First-principles data

Crystal & Space group & Method & Remark & Result \\
\hline
intermetallic BaPdZnIn & R3m, No. 160 & AM05 & - & electronic density of states near the Fermi level (within about 0.2 eV) 0.566 states/eV per atom; average Fermi velocity 4.622 10⁵ m/s \\
InGaB₂N₄ & Amm2, No. 38 & HSE06 & without LO-TO splitting & highest-frequency Γ mode without LO–TO splitting 963 1/cm \\
Ca2AuPd & Fm-3m & HSEsol & - & cell volume per atom 22.4 A^3/atom \\
ordered AlAs₀.₇₅Sb₀.₂₅ & P3m1, No. 156 & PBEsol+D3(BJ) & - & average electron effective mass 0.16 m_0 \\